| crystal | symmetry | theory | remark | theoretical blueshift of the absorption onset from the bandgap [eV] | direct-transition absorption onset at α = 10 × 10⁴ cm⁻¹ [eV] | coefficient of direct absorption for 589 nm light [per μm] | ideal solar cell efficiency for a 0.5 μm thick absorber with direct absorption only [%] |
|---|---|---|---|---|---|---|---|
| monoclinic cesium praseodymium samarium telluride (Cs3Pr2SmTe6) | C2/m, No. 12 | r²SCAN+rVV10 shifted to the HSE06 gap | 4f levels left out | 0.70 | 2.70 | 0.00 | 7.6 |